Computed values

At the DFT (PBEsol) level, hexagonal CaZnGe (space group P6_3/mmc, #194) (with the lattice vectors of CaZnSi) shows an out-of-plane (c-axis) ρλ product of 59.95 10⁻¹⁶ Ω m².
According to r2SCAN meta-GGA, tetragonal TiNi2B2 (space group I4/mmm, #139) has an out-of-plane (c-axis) ρλ product of 6.030 10⁻¹⁶ Ω m².